Simulation summary

LaMnAl6 (P4/mmm, no. 123), at the lattice parameters of SrMnAl6 by LDA -> magnetic moment per atom 0.27 μB/atom
Ca4CoNi3Ga8 (Cm), on the lattice of Ba4CoNi3Ga8 by r²SCAN -> average distance from each atom to its closest neighbor 2.690 Å, mean radius of the first coordination shell around the calcium site 3.537 Å